Computed values

crystal & method & remark & ground-state charge for electron chemical potential at midgap [e] & highest thermodynamically stable charge state [e] & q_min (stable charge states) [e] \\
\hline
I on S's site in free-standing monolayer 2H-MoS2 & dielectric-dependent range-separated hybrid r2SCAN & a further charge may be stable & 1 & 1 & -1 \\